Simulation summary

- monoclinic Mg<sub>2</sub>Fe<sub>7</sub>O<sub>12</sub> in C2/c: r²SCAN+U shifted to the HSE06 gap principal refractive index at 589 nm (48° from a) 1.87, 589 nm refractive index for polarization 29° off the c-axis 2.36, refractive index n<sub>b</sub> at 589 nm 2.37